Computed values

Task: estimate the DFT (r2SCAN) result for CuPt-ordered GaAlAs2 ((0001) biaxial strain, ε = -1.5%).
Answer: energy difference ΔE with respect to the unstrained lattice 5.803 meV per atom and average in-plane stress (tensile positive) -2.725 GPa

Q: What does PET-OMat-S (machine-learned potential) give for In6NP4As in P3m1 (at 2 GPa)?
A: The atomic volume is 24.4 Å^3/atom.

Q: What does PBE0+SOC give for Ga2Se2S in Cm (-1.5% biaxial strain in the (100) plane)?
A: The theoretical band gap is 2.51 eV.

Q: What does DFT (r2SCAN) give for intermetallic BaCa2LaAu in P4/mmm?
A: The ρλ figure of merit for c-axis transport is 19.32 10⁻¹⁶ Ω m².

Task: estimate the DFT-PBEsol result for the lanthanum yttrium oxide La3YO8 in Cm (at the lattice parameters of YLu3O8).
Answer: theoretical band gap 3.23 eV

Q: What does WC give for MoPt2-type VPt2 in Immm (-0.75% biaxial strain in the (010) plane)?
A: The mean density of states in a window of roughly ±0.2 eV centred on EF is 0.680 states/eV per atom and the average electron speed at the Fermi level is 4.730 10⁵ m/s.

Q: What does DFT-PBEsol give for the vanadium nitride V3N2 in R-3c (at the lattice parameters of Nb3N2) (remark: doubtful)?
A: The ab-plane electron-phonon resistivity at room temperature is 174.0 μΩ·cm, the phonon-induced electrical resistivity in the c direction at room temperature is 153.3 μΩ·cm, the dimensionless electron–phonon coupling λel-ph is 0.980 and the electron mean free path at room temperature is 0.957 nm.

Task: estimate the optB86b-vdW result for the lead germanide PbGe7 in P-4m2.
Answer: formation energy from the elements 0.11 eV/atom